DFT results

the third intermediate in the aqueous cleavage of the Si-O bond of SiF3-OSi(OH)3 (a cluster model of SiO2) by NH3 (3 further explicit waters, etchant at 1 mol/L, associative path; at this point: adduct) was studied in B3LYP-D4/C-PCM, where its interatomic distance r(Si-O) for the bond to the departing group equals 1.730 Å, its internuclear separation R(Si–N) of the new bond equals 1.966 Å and its bond angle between the newly attached and departing groups equals 177 °.
the second transition state in the aqueous cleavage of the Si-O bond of Si(OH)3-OSiH3 (a cluster model of SiO2) by HF (no further explicit waters, etchant at 1 mol/L, associative path; at this point: Si-O breaks and H transfer) was studied in B3LYP-D4/C-PCM, where its interatomic distance r(Si-O) for the bond to the departing group equals 1.891 Å and its imaginary frequency magnitude equals 1336 cm-1.